Computed values

When GeBr4(s) (molecular crystal, space group Pa-3, 8 formula units per primitive cell) is calculated with rev-vdW-DF2, the ρ_calc is 3.861 g/cm³, the lattice constant is 11.051 Å and the frequency of the lowest optical mode at the Γ point is 21 1/cm.
We ran rev-vdW-DF2 on solid Nb(NtBu)(NMe2)3 (molecular crystal, R-3, Z = 2 (primitive cell), ordered model of the disordered structure) and found that its ρ_calc is 1.288 g/cm³, its lattice constant a is 11.196 Å, its lattice constant c is 21.115 Å and its frequency of the lowest optical mode at the Γ point is 36 1/cm.